amorphous HfO2 film surface with an areal OH density of 6.7/nm², reaction [C2H3O2]* + Ru(EtCp)2 → EtCp* + [C2H3O2]Ru(EtCp)* (Ru(EtCp)2 = bis(ethylcyclopentadienyl)ruthenium) at a full inhibitor layer of acetic acid (bound by AcOH + OH* → C2H3O2* + H2O; 6.7 per nm²), less one molecule per cell,, 1.19 nm² periodic slab model / rev-vdW-DF2//r²SCAN+rVV10 (remark: not checked against measurements; from a constrained structure, not a true saddle; one patch of a glass that a learned potential made) / transition-state energy (relative to the separated reactants): 4.01 eV / activation barrier (from the adsorbed state): 4.61 eV
SiHF3 adsorbed on Ni/Si-terminated NiSi(111) / detailed balance with unit sticking on rev-vdW-DF2 (remark: this method missed its lab check on binding energies) / log10 of the desorption rate constant in s⁻¹ (200 °C): 13.1 / log10 of the desorption rate constant in s⁻¹ (300 °C): 13.3 / log10 of the desorption rate constant in s⁻¹ (400 °C): 13.5
gas-phase dissociation Al(MeCp)Me → Al(MeCp) + CH3 / r²SCAN-D4//ωB97X-D3(BJ) (remark: not checked against measurements) / bond dissociation energy at 0 K: 1.14 eV
amorphous InGaZnO4 with 6.9 OH per nm², C atom (in a molecule with no bond to the surface; bonded to 3 H and Si; one of 6 alike) of intact adsorbed SiMe3(NHSiMe3), coverage 0.86 per nm² / r²SCAN ΔSCF on r²SCAN+rVV10 geometries (remark: not checked against measurements; one small patch, and a learned potential made the glass; the surface is metastable, as it has a lower form) / core-level C 1s binding-energy shift (relative to C bonded to 3 H and Si in gaseous SiMe3(NHSiMe3)): -0.34 eV / initial-state part of the C 1s shift (relative to C bonded to 3 H and Si in gaseous SiMe3(NHSiMe3)): 0.44 eV / final-state (screening) part of the C 1s shift (relative to C bonded to 3 H and Si in gaseous SiMe3(NHSiMe3)): -0.78 eV
interstitial N at the coincidence interface of C54 TiSi2(001) with Si-terminated 3C-SiC(111), area per solute 0.59 nm², commensurate at 3:7 surface cells, twist angle of 10.7°, in-plane strains of 1.6% and 1% in SiC, lattice axes labelled a < b < c / r²SCAN (remark: this method missed its lab check; an idealized interface, with no sites tried inside the SiC; includes a transfer of charge that parted faces wouldn't have) / Rice-Wang change in the work of separation per solute atom (negative if embrittling) (solute on the SiC fracture surface): 0.96 eV / change in the work of separation per area (solute on the SiC fracture surface): 0.26 J/m²
wurtzite-type ZnO(0001) capacitor with Ta-terminated TaN(111) electrodes at zero bias, 8-cation-layer monodomain film, rock-salt TaN electrodes strained to match it / PBEsol with a finer k-mesh on r²SCAN+rVV10 geometries (remark: the same calculation in HSE06 missed its lab check; an interface reacted; sensitive to the k-mesh; carriers spilled into the film in r2SCAN+rVV10, so barriers and fields reflect a pinned band edge, not the interface) / electron barrier (interface that the polarization points away from): -0.50 eV / electron barrier (interface that the polarization points toward): -0.45 eV / hole barrier (interface that the polarization points away from): 1.21 eV / hole barrier (interface that the polarization points toward): 1.16 eV
substitutional Mg at the Ir site 4.4 Å below the Al/Ir-terminated IrAl(110) surface / rev-vdW-DF2 (remark: this method missed its lab check on pure metals) / substitution energy (Mg taken from solid Mg, Ir returned to solid Ir): 1.85 eV
clean Ga-adatom GaN(0001)-(2×2) surface, reaction GeH4(g) → GeH3* + H* (dissociative adsorption; GeH3 goes to the Ga rest atom and H to the Ga adatom) at an adatom and the nearest rest atom (bare Ga and bare Ga), 1.05 nm² simulation cell / r²SCAN+rVV10 (remark: this method missed its lab check on barriers) / activation barrier (from the adsorbed state): 0.59 eV / transition-state energy (relative to the separated reactants): 0.01 eV / reverse barrier: 1.71 eV / overall barrier (largest rise from any state to a later one): 0.59 eV
V_O near the Si4O5N2/Si(001) interface, 0.3 Å into the amorphous Si4O5N2 from interface 1, total charge 0, reaction: Si-Si + HF → Si-F + H-Si / r²SCAN (remark: one path at one site in one model; not checked against measurements) / energy of the transition state relative to the neutral site alone and HF in the gas: 1.10 eV / energy of the final state relative to the neutral site alone and HF in the gas: -1.59 eV
amorphous Ga-Zn oxide (Ga:Zn = 1:2), 24 Ga atoms, defect-free, quenched sample 2 / r²SCAN with semicore states (remark: such values missed their lab check; a learned potential made the glass) / mean size of the quadrupole coupling C_Q of ⁷¹Ga (over all): 18.5 MHz / mean size of the quadrupole coupling C_Q of ⁷¹Ga (over the 22 bonded to 4 O): 18.3 MHz
Si–O bond scission in Si(CH3)2(OH)–OSiH3 (low-k SiCOH cluster model) by HF together with H3O⁺ in water, 3 additional explicit water molecules, 1 M preassociated etchant, direct pathway without adduct formation / ωB97M-V/SMD//B3LYP-D4 (remark: this method missed its lab check) / electronic energy of the reactant complex relative to the separated reactants: -43.8 kJ/mol / electronic energy of the transition state relative to the separated reactants (Si-F forms, Si-O breaks and 3 H transfers): 14.5 kJ/mol / electronic energy of the product complex relative to the separated reactants: -60.0 kJ/mol
Sc3PbC in Pm-3m, structure optimized with r2SCAN / r²SCAN + spin-orbit coupling + Boltzmann transport with a constant mean free path (remark: the same calculation in r2SCAN missed its lab check) / ordinary weak-field Hall coefficient at 295 K (negative if electron-like): -4.30 ×10⁻¹⁰ m³/C
gaseous Nb(O)H, name: hydridooxoniobium / CCSD(T)//ωB97X-D3(BJ) (remark: not checked against measurements; a ground state's spin is unsure) / adiabatic electron affinity: 1.10 eV / anion vertical detachment energy: 1.22 eV
WOCl4_ads + BH2_ads → WOCl3_ads + BH2Cl_ads over W(110) / optB88-vdW//rev-vdW-DF2 (remark: the same calculation in rev-vdW-DF2 missed its lab check; only an estimate, as no saddle converged; further bonds break past the saddle) / activation barrier from the separately adsorbed reactants: 0.44 eV
2H-MoSe2, Sb_Mo / DD-RSH-CAM (remark: this method missed its lab check on levels) / zero phonon line (electron capture at charge 0): 0.89 eV / relaxation energy (electron capture at charge 0): 0.05 eV / emission peak if radiative (electron capture at charge 0): 0.84 eV / emission width at 300 K (electron capture at charge 0): 0.13 eV
substitutional defect (NH2)_S in an unsupported 2H-MoS2 monolayer / r²SCAN+rVV10 / most stable charge with Fermi level in mid gap: 0.00 e
CO2(a) → CO(a) + O(a) on the Mo(110) surface with a preadsorbed carbon density of 5.3 atoms/nm², periodic surface cell of 1.12 square nanometres / r²SCAN+rVV10//rev-vdW-DF2 (remark: the same calculation in rev-vdW-DF2 missed its lab check on clean surfaces' barriers; the surface itself rearranges; the layer has a lower arrangement that the search missed) / activation barrier from the adsorbed reactant: 0.62 eV
Ru(0001)-(2×2) with 0.25 ML of O in hcp sites, Cl atom (bonded to 3 Ru of the surface) of the adsorbed product of the step TiCl4 → TiCl3* + Cl*, coverage 0.99 × 10¹⁴ cm⁻² / r²SCAN ΔSCF on r²SCAN+rVV10 geometries (remark: not checked against measurements; the product may have lower forms) / core-level Cl 2p3/2 binding-energy shift (relative to Cl bonded to Ti in gaseous TiCl4, after adding the adsorbate-free surface's work function): -2.23 eV / initial-state part of the Cl 2p3/2 shift (relative to Cl bonded to Ti in gaseous TiCl4, after adding the adsorbate-free surface's work function): 0.67 eV / final-state (screening) part of the Cl 2p3/2 shift (relative to Cl bonded to Ti in gaseous TiCl4, after adding the adsorbate-free surface's work function): -2.90 eV
interstitial Zn in a-SiOₓ with stoichiometry parameter x = 1.75, midgap Fermi level / DD-PBE0 on r²SCAN geometries (remark: not checked against measurements; the glass is a bond-switching model; no lower charge was tried) / most stable charge state: 0.00 e
amorphous indium gallium zinc oxide with an atomic ratio of In:Ga:Zn = 4:2:3, In atom (bonded to 5 O; 3.22 Å from the defect) at interstitial H (charge -1; as H on metal; nearest metals In at 1.9 Å, In at 1.9 Å, Ga at 2.8 Å, Ga at 2.9 Å and In at 3.2 Å) / LAK on r²SCAN geometries (remark: such values missed their lab check, which had only other elements; a learned potential made the glass; usually not the lowest form at this charge) / quadrupole coupling C_Q of ¹¹⁵In: -232 MHz
dissociative electron capture by gaseous GeHCl2 to give GeHCl⁻ and atomic chlorine / CCSD(T)//ωB97X-D3(BJ) (remark: not checked against measurements) / thermochemical threshold energy at 0 K: 1.24 eV
V_O with added H near the a-HfO2/a-InGaZnO4 interface, in the amorphous HfO2, 5.7 Å away from interface 1 / HSE06 (remark: one site in one model; a lower structure may be missing; the passivant doesn't stay bonded at the defect; binding against interstitial H probably comes from the glass's unlike sites, not an attraction; includes a wider rearrangement of the stack; not checked against measurements) / binding energy (positive if bound) relative to interstitial H 5.6 Å into the amorphous HfO2 (Fermi level at mid-gap of amorphous InGaZnO4): 0.31 eV
Ce-doped monoclinic Hf0.5Zr0.5O2 (P21/c) with 3.12% of cation sites substituted, fully relaxed Zr16Hf15CeO64 supercell, one special quasi-random structure / HSE06 on r²SCAN+rVV10 geometries (remark: not checked against measurements) / calculated band gap (counting any defect levels): 4.1 eV
bare Ge(100) p(2x2) slab with tilted dimers, recoil ejection of Ge from the surface, kick along the outward normal to the Ge atom, which has 4 Ge-Ge bonds to the surface and lies 1.62 Å below the highest atom, 1.28 nm² cell at 0 K / r²SCAN molecular dynamics (remark: this method missed its lab check on differences between elements' cohesive energies; it probably has to squeeze past another atom; from the kinematics of one elastic head-on hit from behind, so not a sputtering threshold) / minimum He ion energy to give the threshold recoil: 44.6 eV / minimum Ne ion energy to give the threshold recoil: 13.0 eV / minimum Ar ion energy to give the threshold recoil: 9.64 eV / minimum Kr ion energy to give the threshold recoil: 8.87 eV / minimum Xe ion energy to give the threshold recoil: 9.62 eV / minimum electron energy to give the threshold recoil: 237 keV